DFT results

At the one-shot HSE06 on r2SCAN+rVV10 orbitals and geometries level, a free-standing HfO2 slab (parent phase: polar orthorhombic Pca21, orientation: (101), cation layers: 8) (polar axis c, at +1.5% biaxial strain, bare) (remark: not checked against measurements; includes the effect of the field from its faces' net charge; it may have no barrier to the lower form; only metastable) shows a surface excess energy per unit area, averaged over both sides and referenced to the equally strained crystal of 1.842 J m-2 and an E − E_bulk(monoclinic P21/c, unstrained) of 626.4 meV per cation.